Computed values

According to PBEsol, CuMgO2 (Cmme, #67) (uniaxial strain ∥ [010]: +3%) has a lowest zone-center optical phonon frequency (negative if imaginary) of 34.98 cm⁻¹.
At the LDA level, ordered Ag2Te0.5Se0.5 (P4mm, #99) shows a lowest zone-center optical phonon frequency (negative if imaginary) of -25.59 cm⁻¹.